Calculated properties

At the DFT (LDA) level, LiPbBi (F-43m) shows an atomic volume of 31.4 Å³/atom.

Experimentally, Fe3Ge (Pm-3m) has a saturation moment per atom of 1.65 μB (cubic L1_2 (ε1), 0 K). According to MS2, Fe3Ge (Pm-3m) has a magnetization M of 1.59 μB per atom.

According to WC, Sr2SnNbO6 (P4/mmm) has a calculated energy band gap of 0.00 eV.

At the PBE+D3(BJ) level, Mo3TaS8 (P-6m2) shows a formation energy from the elements of -1.05 eV/atom.

According to SevenNet-0 (machine-learned potential), BaSrHfNbO6 (F-43m, no. 216) has an atomic volume of 14.3 Å³/atom.

At the WC level, K2HF (P4/mmm, no. 123) (ε_biax = +3% in the (110) plane, all other strains zero) shows a directionally averaged hole effective mass (harmonic mean) of 1.294 mₑ.

According to WC, wurtzite BSb has a calculated direct band gap of 1.282 eV.

According to DFT-PBE, ordered W0.5Mo0.5S2 (P-6m2, no. 187) ((0001) biaxial strain, ε = +1%) has a directionally averaged hole effective mass (harmonic mean) of 0.642 mₑ.